Simulation summary

According to rVV10, TiSnTaSe6 (space group P3m1) has an elastic constant C33 of 45.04 GPa, an elastic constant C44 of 10.43 GPa and a Poisson's ratio (Hill average) of 0.266.
At the DFT-HSE06 level, SnSrC (space group P4/nmm, No. 129) shows an elastic constant C33 of 125.8 GPa, an elastic constant C44 of 34.78 GPa, a Poisson's ratio (Hill average) of 0.197, a longitudinal speed of sound in a polycrystal of 4.285 km/s, a transverse speed of sound in a polycrystal of 2.633 km/s and an elastic Debye temperature of 303.1 K.
At the DFT-PBEsol level, Cu2CdSrAs2 (space group P-3m1, No. 164) shows an elastic constant C33 of 84.47 GPa, an elastic constant C44 of 18.11 GPa, a Poisson's ratio (Hill average) of 0.356, a longitudinal speed of sound in a polycrystal of 3.906 km/s, a transverse speed of sound in a polycrystal of 1.847 km/s and an elastic Debye temperature of 231.7 K.
At the DFT-PBEsol level, Sr2Ni2GaGe (space group P4mm) shows an elastic constant C33 of 33.37 GPa, an elastic constant C44 of 14.94 GPa, a Poisson's ratio (Hill average) of 0.277, a longitudinal speed of sound in a polycrystal of 3.358 km/s, a transverse speed of sound in a polycrystal of 1.865 km/s and an elastic Debye temperature of 221.3 K.
At the DFT-PBEsol level, SnCu2Mg4Ge (space group P-6m2, No. 187) shows an elastic constant C33 of 77.13 GPa, an elastic constant C44 of 24.39 GPa, a Poisson's ratio (Hill average) of 0.368, a longitudinal speed of sound in a polycrystal of 4.210 km/s, a transverse speed of sound in a polycrystal of 1.925 km/s and an elastic Debye temperature of 244.5 K.
According to DFT-PBEsol, ZnLaAs (space group P3m1, No. 156) has an elastic constant C33 of 74.79 GPa, an elastic constant C44 of 64.09 GPa, a Drude plasma energy (mean over directions) of 1.702 eV, a Drude plasma energy (in the basal plane) of 1.912 eV, a resistivity times mean free path, ρλ (mean over directions) of 82.39 10⁻¹⁶ Ω m² and a resistivity times mean free path, ρλ (in the basal plane) of 67.10 10⁻¹⁶ Ω m².
At the DFT-PBEsol level, Ru2WTi3 (space group P4/mmm, No. 123) shows an elastic constant C33 of 363.8 GPa, an elastic constant C44 of 92.89 GPa, a Drude plasma energy (mean over directions) of 5.799 eV, a Drude plasma energy (in the basal plane) of 6.141 eV, a Drude plasma energy (along c) of 5.047 eV and a resistivity times mean free path, ρλ (mean over directions) of 8.859 10⁻¹⁶ Ω m².
At the DFT-HSE06 level, Pt3Cu2 (space group P-3m1) shows an elastic constant C33 of 289.9 GPa, an elastic constant C44 of 42.48 GPa, a Poisson's ratio (Hill average) of 0.347, a longitudinal speed of sound in a polycrystal of 4.309 km/s, a transverse speed of sound in a polycrystal of 2.083 km/s and an elastic Debye temperature of 288.9 K.
According to rVV10, SnHfSe3Te (space group P3m1, No. 156) has an elastic constant C33 of 37.58 GPa, an elastic constant C44 of 8.74 GPa and a Poisson's ratio (Hill average) of 0.275.
At the DFT-r2SCAN level, MoB3 (space group R-3m, No. 166) shows an elastic constant C33 of 431.8 GPa, an elastic constant C44 of 254.4 GPa, a Poisson's ratio (Hill average) of 0.173, a longitudinal speed of sound in a polycrystal of 10.07 km/s, a transverse speed of sound in a polycrystal of 6.334 km/s and an elastic Debye temperature of 991.9 K.
At the DFT-PBEsol level, Nb2MgB6 (space group P6/mmm, No. 191) shows an elastic constant C33 of 463.1 GPa, an elastic constant C44 of 233.7 GPa, a Poisson's ratio (Hill average) of 0.145, a longitudinal speed of sound in a polycrystal of 10.08 km/s, a transverse speed of sound in a polycrystal of 6.495 km/s and an elastic Debye temperature of 1018 K.
According to DFT-PBEsol, Mg2LuAs2 (space group P-3m1) has an elastic constant C33 of 111.7 GPa, an elastic constant C44 of 53.78 GPa, a Poisson's ratio (Hill average) of 0.283, a longitudinal speed of sound in a polycrystal of 4.461 km/s, a transverse speed of sound in a polycrystal of 2.453 km/s and an elastic Debye temperature of 294.0 K.
According to DFT-PBEsol, Al5ScN6 (space group P31m, No. 157) has an elastic constant C33 of 274.6 GPa, an elastic constant C44 of 101.9 GPa, a Poisson's ratio (Hill average) of 0.283, a longitudinal speed of sound in a polycrystal of 9.767 km/s, a transverse speed of sound in a polycrystal of 5.370 km/s and an elastic Debye temperature of 801.5 K.
According to DFT-PBEsol, Au3CuTa4Zr4 (space group I4mm, No. 107) has an elastic constant C33 of 237.4 GPa, an elastic constant C44 of 70.53 GPa, a Poisson's ratio (Hill average) of 0.336, a longitudinal speed of sound in a polycrystal of 4.269 km/s, a transverse speed of sound in a polycrystal of 2.121 km/s and an elastic Debye temperature of 268.9 K.
According to DFT-PBEsol, CdSc2Si2 (space group P4/mbm, No. 127) has an elastic constant C33 of 147.8 GPa, an elastic constant C44 of 92.47 GPa, a Poisson's ratio (Hill average) of 0.226, a longitudinal speed of sound in a polycrystal of 6.247 km/s, a transverse speed of sound in a polycrystal of 3.715 km/s and an elastic Debye temperature of 467.8 K.
According to DFT-HSE06, Al2In2PSb3 (space group R3m, No. 160) has an elastic constant C33 of 111.2 GPa, an elastic constant C44 of 25.32 GPa, a Poisson's ratio (Hill average) of 0.277, a Vickers hardness (empirical estimate) of 4.265 GPa, a longitudinal speed of sound in a polycrystal of 4.386 km/s and a transverse speed of sound in a polycrystal of 2.437 km/s.